First-principles data

PBE predicts that a two-dimensional (2D) nanosheet of arsenic telluride (uniaxial strain εxx = -1.5%, x ∥ shortest lattice vector) has a computed direct gap Eg,dir of 0.882 eV.

LDA predicts that Mg2CdWO6 [Imm2] has a computed direct gap Eg,dir of 1.783 eV.

r2SCAN predicts that tetragonal NbNO₅ [P4/nmm] has a computed direct gap Eg,dir of 2.923 eV.

LDA predicts that trigonal ordered Ga₀.₅Al₁.₅BN₃ [P3m1] has a computed direct gap Eg,dir of 3.640 eV.